At the r²SCAN level, MgSc2Fe (P4/mmm) shows an electronic density of states near the Fermi level (within about 0.2 eV) of 0.328 states/eV per atom. According to HSE06, the Al<sub>2</sub>SiSe(110) surface (#122) (8.0 Å thin film) has an ionization potential of 5.5 eV.